Calculated properties

* indium zinc oxide (amorphous, 1 In per 3 Zn), O atom (bonded to 2 In and 2 Zn; 2.75 Å from the defect) at an O vacancy holding one H (charge -1; as H on metal; the missing O was bonded to 3 In and 1 Zn; nearest metals In at 1.6 Å, In at 2.0 Å, Zn at 2.3 Å, In at 2.7 Å and In at 3.6 Å): LAK on r2SCAN geometries (remark: such values missed their lab check; a learned potential made the glass; it may ionize in a larger cell; metals trap two of the electrons, and in HSE06 such forms are almost never as stable as charge +1) ¹⁷O QCC (C_Q) -1.96 MHz
* amorphous In2O3 (a-In2O3), O atom (bonded to 4 In; 2.62 Å from the defect) at an O vacancy holding one H (charge +1; as H on metal; the missing O was bonded to 4 In; nearest metals In at 2.2 Å, In at 2.3 Å, In at 2.3 Å, In at 2.6 Å and In at 3.9 Å): HSE06 on r2SCAN geometries (remark: such values missed their lab check; a learned potential made the glass) ¹⁷O QCC (C_Q) -2.68 MHz
* amorphous oxide with a metal composition of In:Ga:Zn = 1:4:1, O atom (bonded to 3 Ga at 1.83 to 1.97 Å), defect-free, quenched sample 6: r2SCAN (remark: such values missed their lab check; a learned potential made the glass) ¹⁷O QCC (C_Q) 5.82 MHz, asymmetry parameter of the nuclear quadrupole interaction 0.43
* amorphous In-Ga-Zn oxide (In:Ga:Zn = 3:1:1), O atom (bonded to 2 In, 1 Ga and 1 Zn; 2.88 Å from the defect) at interstitial H (charge -1; as a hydroxyl; nearest metals Zn at 2.5 Å, Ga at 2.7 Å, In at 2.7 Å, Zn at 2.7 Å and In at 2.9 Å): r2SCAN (remark: such values missed their lab check; a learned potential made the glass; it may ionize in a larger cell; metals trap two of the electrons, and in HSE06 such forms are almost never as stable as charge +1) ¹⁷O QCC (C_Q) -2.52 MHz, asymmetry parameter of the nuclear quadrupole interaction 0.30
* indium gallium oxide (amorphous, 2 In per 1 Ga), O atom (bonded to 2 In and 2 Ga; to 1 In and 2 Ga without the defect; 2.46 Å from the defect) at interstitial H (charge -1; as a hydroxyl; nearest metals Ga at 2.3 Å, Ga at 2.4 Å, In at 2.6 Å, In at 2.8 Å and Ga at 3.0 Å): LAK on r2SCAN geometries (remark: such values missed their lab check; a learned potential made the glass; it may ionize in a larger cell; metals trap two of the electrons, and in HSE06 such forms are almost never as stable as charge +1; includes a lasting rearrangement of the glass) ¹⁷O QCC (C_Q) 3.91 MHz
* indium zinc oxide (amorphous, 2 In per 1 Zn), O atom (bonded to 1 In and 2 Zn; to 1 In and 3 Zn without the defect; 2.99 Å from the defect) at two interstitial H from a split H2 (charge 0; as one H on metal and a hydroxyl; the metals nearest to either H are Zn at 1.6 Å, Zn at 1.7 Å, In at 2.6 Å, Zn at 2.6 Å and In at 2.6 Å): HSE06 on r2SCAN geometries (remark: such values missed their lab check; a learned potential made the glass) ¹⁷O QCC (C_Q) 4.22 MHz
* indium gallium oxide (amorphous, 1 In per 2 Ga), O atom (bonded to 3 Ga; 2.86 Å from the defect) at an O vacancy (charge +2; the missing O was bonded to 2 Ga; nearest metals Ga at 2.2 Å, Ga at 2.7 Å, Ga at 2.9 Å, In at 3.4 Å and In at 3.5 Å): r2SCAN (remark: such values missed their lab check; a learned potential made the glass) ¹⁷O QCC (C_Q) 6.41 MHz, asymmetry parameter of the nuclear quadrupole interaction 0.57
* gallium zinc oxide (amorphous, 5 Ga per 1 Zn), O atom (bonded to 3 Ga; 3.19 Å from the defect) at an O vacancy holding two H (charge 0; as two H on metals; the missing O was bonded to 3 Ga; nearest metals Ga at 1.7 Å, Ga at 1.9 Å, Ga at 2.1 Å, Zn at 2.9 Å and Ga at 3.0 Å): LAK on r2SCAN geometries (remark: such values missed their lab check; a learned potential made the glass) ¹⁷O QCC (C_Q) 5.56 MHz
* indium zinc oxide (amorphous, 1 In per 1 Zn), O atom (bonded to 2 In and 2 Zn; 3.14 Å from the defect) at an O vacancy with one H 2.2 Å away (charge -1; as H on metal; the missing O was bonded to 2 In and 1 Zn; the metals nearest to the vacant site are Zn at 1.7 Å, In at 1.7 Å, In at 1.9 Å, Zn at 3.1 Å and Zn at 3.5 Å): HSE06 on r2SCAN geometries (remark: such values missed their lab check; a learned potential made the glass; it may ionize in a larger cell; metals trap two of the electrons, and in HSE06 such forms are almost never as stable as charge +1) ¹⁷O QCC (C_Q) -3.34 MHz
* amorphous In-Ga oxide (In:Ga = 1:5), O atom (bonded to 1 In and 2 Ga; 3.23 Å from the defect) at an O vacancy (charge +2; the missing O was bonded to 1 In and 2 Ga; nearest metals Ga at 2.4 Å, Ga at 2.6 Å, In at 2.6 Å, In at 3.0 Å and Ga at 3.1 Å): HSE06 on r2SCAN geometries (remark: such values missed their lab check; a learned potential made the glass; includes a lasting rearrangement of the glass) ¹⁷O QCC (C_Q) 4.02 MHz
* indium gallium oxide (amorphous, 1 In per 1 Ga), O atom (bonded to 1 In and 2 Ga; 2.64 Å from the defect) at interstitial H (charge -1; as H on metal; nearest metals Ga at 1.8 Å, In at 1.9 Å, In at 3.0 Å, In at 3.6 Å and In at 3.7 Å): LAK on r2SCAN geometries (remark: such values missed their lab check; a learned potential made the glass; usually not the lowest form at this charge; includes a lasting rearrangement of the glass) ¹⁷O QCC (C_Q) 4.79 MHz
* amorphous oxide with a metal composition of In:Ga:Zn = 5:1:6, O atom (bonded to 1 In and 2 Zn; 2.89 Å from the defect) at interstitial H (charge +1; as a hydroxyl; nearest metals In at 2.5 Å, In at 2.6 Å, In at 2.7 Å, Ga at 2.7 Å and Zn at 3.0 Å): r2SCAN (remark: such values missed their lab check; a learned potential made the glass) ¹⁷O QCC (C_Q) 4.62 MHz, asymmetry parameter of the nuclear quadrupole interaction 0.53